Computed values

At the BEEF-vdW level, the (100) RaPo3 surface (space group P4/mbm, no. 127) (16.5-Å-thick slab) shows an ionisation energy of 4.9 eV.
At the WC level, Sc3Zn4SnSi (space group P-6, no. 174) shows an average volume per atom of 17 Å³ per atom.